Calculated properties

formula & case & theory & remark & average length of the S–Al bonds anchoring the molecules to the surface [Å] & average length of the F–Al bonds anchoring the molecules to the surface [Å] & mean Bader (QTAIM) charge of a molecule's largest adsorbed fragment [e] & difference in cell dipole moment, inhibited minus uninhibited surface (positive if its positive end points outward) [e Å] \\
\hline
amorphous Al2O3 with 7.2 OH per nm² & full inhibitor layer of CF3C2H4SH (bound by CF3C2H4SH + OH* → C3H4SF3* + H2O), 1.11 nm² cell, 2.7 molecules per nm² & r2SCAN+rVV10 & one patch of a glass that a learned potential made; the full layer is unfavourable at 200 °C and 100 Pa; the slab has a lower form & 2.30 & 2.31 & -0.77 & -0.63 \\